Computed values

According to TASK, Mg2GeSe4 (Fd-3m, no. 227) (remark: doubtful: so small a gap may close between the k-points) has a calculated electronic band gap of 0.1 eV. Measurements on Mg2GeSe4 (orthorhombic, Pnma) find a band gap of 2.02 eV (single crystal).
According to DFT (r2SCAN), ScZrRh2 (Fm-3m, no. 225) has a calculated electronic band gap of 0.0 eV.
At the hybrid DFT (HSE06) level, the (100) facet of SrAu3Si2 (C2/m, no. 12) (14.6 Å slab) shows a calculated electronic band gap of 0.0 eV.
According to hybrid DFT (HSE06), the (110) facet of MgY2Sc (P4mm, no. 99) (9.9 Å slab) has a calculated electronic band gap of 0.0 eV.
At the HSEsol level, the (110) facet of Zr4CN3 (P4/mmm, no. 123) (9.2 Å slab) shows a calculated electronic band gap of 0.0 eV.
At the PBEsol+DMFT level, the (10-11) facet of Ta6Fe7 μ phase (8.2 Å slab) shows a calculated electronic band gap of 0.0 eV.
At the hybrid DFT (HSE06) level, the (010) surface of RuIrCo3 (Imm2) (7.1 Å film) shows a calculated electronic band gap of 0.0 eV.
At the LDA+U level, BaSrUNiO6 (F-43m) shows a calculated electronic band gap of 1.4 eV.
At the DFT (PBEsol) level, Ca3Mg3Ni4O12 (Cmmm, no. 65) shows a calculated electronic band gap of 0.0 eV.
According to HSE06+D3(BJ), a two-dimensional structure of HfTi2Te6 (P-31m, no. 162) (layer count 4) has a calculated electronic band gap of 0.0 eV.
At the hybrid DFT (HSE06) level, the (010) facet of Cd2HgTe3 (Cc, no. 9) (6.9 Å slab) shows a calculated electronic band gap of 1.9 eV.
At the HSEsol level, the (110) facet of MnFe3CoNi (P4mm, no. 99) (5.2 Å slab) shows a calculated electronic band gap of 0.0 eV.
According to optB86b-vdW, the (100) facet of Li2PbGeSe4 (I-42m, no. 121) (6.8 Å slab) has a calculated electronic band gap of 1.7 eV.
At the r2SCAN+D3(BJ)-ATM level, the (100) surface of alpha-V2O5 (Pmmn) (7.1 Å film) shows a calculated electronic band gap of 2.2 eV. Experiment gives bulk V2O5 (Pmmn) a band gap of 2.34 eV.
According to vdW-DF2, the (11-20) facet of rock-salt SnTe (Fm-3m, no. 225) (4.4 Å slab) has a calculated electronic band gap of 0.6 eV. Experiment gives bulk SnTe (NaCl type, Fm-3m) a band gap of 0.18 eV (at L).
At the optB86b-vdW level, Sc3Ni2Ga (P4/mmm) shows a calculated electronic band gap of 0.0 eV.
At the HISS level, the (100) facet of dittmarite-type KH2NiPO5 (5.5 Å slab) shows a calculated electronic band gap of 5.4 eV.
According to HISS, a (010) film of NaGaO2 (about 7 Å thick, with Ag for the outermost Na) has a calculated electronic band gap of 3.3 eV.
At the hybrid DFT (HSE06) level, the (11-20) facet of Sn2Ge3C (P3m1, no. 156) (3.9 Å slab) shows a calculated electronic band gap of 0.9 eV.
At the HSEsol level, the (010) facet of Mg5VO6 (C2/m, no. 12) (4.5 Å slab) shows a calculated electronic band gap of 0.0 eV.
According to r2SCAN+rVV10, MgCuAs (P63mc) (remark: doubtful: the gap is so narrow that the bands may be crossed or inverted) has a calculated electronic band gap of 0.1 eV.
At the HISS+SOC level, the (11-20) facet of VWTaC3 (P3m1, no. 156) (7.6 Å slab) shows a calculated electronic band gap of 0.0 eV.
According to DFT (r2SCAN), Hf2Nb2CN2 (Imm2, no. 44) has a calculated electronic band gap of 0.0 eV.
At the hybrid DFT (HSE06) level, the (110) facet of Sc3AgIn2 (P4/mmm, no. 123) (7.1 Å slab) shows a calculated electronic band gap of 0.0 eV.